formula & case & method & remark & relative weight of the specified vibration in the band [%] \\
\hline
hydroxylated (-111) face of monoclinic-phase HfO$_{2}$ with singly coordinated OH at 2.3 nm⁻² and bridging OH at 2.3 nm⁻² & band of the bend of OH bonded to two Hf (mixed with the bend of CH bonded to two C; the higher in wavenumber of 2 such; one mode per cell) at the reacting site after the step OH* + aniline → NHPh* + H2O, computational cell 1.3 nm² in area & r²SCAN+rVV10 & the product may have lower forms & 64 \\